Computed values

formula	symmetry	case	method	average volume per atom [Å³ per atom]
Cd3Se3TeZn	Pm	(010) biaxial strain, ε = -1.6%	r2SCAN	28.3
LaScNi4In2	P-6m2	-	GAM	18.5